{"formula": "Ag₇Cu₂", "sg": "No. 12", "case": "neutral Cu on the Ag site (Cu_Ag) (site 2 of 4), 27-atom cell", "xc": "DFT-PBEsol", "remark": "doubtful", "N(E) within ~0.4 eV of E_F [states/eV per atom]": 0.259}